First-principles data

Crystal; Symmetry; System; Method; Result
InNi3; No. 221; -; DFT-r2SCAN; "largest atomic moment 0.36 μB; magnetisation 0.21 T; size of the spin polarisation at Fermi level 65 %; lead of parallel spins over the best other order 24.8 meV per magnetic atom"
ordered CdSe0.25S0.75; No. 31; (230) surface plane; r2SCAN+rVV10; surface energy 0.51 J/m²
HfMoP; No. 189; -; r2SCAN+rVV10; theoretical band gap 0.00 eV
KN3Si2; No. 36; -; DFT-r2SCAN; bulk modulus 200 GPa